Computed values

hybrid DFT (HSE06) predicts that an Ag-on-Ga substitution in wurtzite gallium nitride (charge 0, spin 1, about Cs symmetry, nucleus: Ga with 4 N at 1.92 to 1.96 Å, 3.86 Å from the atom with the most spin, mean of 2 alike) has a quadrupole coupling eQVzz/h of ⁶⁹Ga of 5.67 MHz, a field-gradient asymmetry η of 0.75, a net spin on the atom (in its Voronoi cell) of 0.003 electrons, a net s spin on the atom (in its PAW sphere) of -0.001 electrons and a net d spin on the atom (in its PAW sphere) of 0.004 electrons.
DD-PBE0 on HSE06 geometries predicts that Ga on Al's site next to a vacancy of Al in α-Al2O3 (R-3c) (charge -2, spin 1/2, about C1 symmetry, nucleus: Ga with 6 O at 1.81 to 2.19 Å, part of the defect, 4.13 Å from the atom with the most spin) has a quadrupole coupling eQVzz/h of ⁶⁹Ga of -18.3 MHz and a net spin on the atom (in its Voronoi cell) of 0.000 electrons.
r²SCAN on HSE06 geometries gives Li on Ga's site next to Ti on Ga's site in β-Ga2O3 (C2/m) (charge +1, spin 1, on the Ga site with 4 O at a mean 1.84 Å and the Ga site with 6 O at a mean 2.00 Å, about C1 symmetry, nucleus: Ga with 4 O at 1.82 to 1.89 Å, 1.89 Å from the atom with the most spin) (remark: the sign means little, as η is near 1) a quadrupole coupling eQVzz/h of ⁶⁹Ga of 21.2 MHz.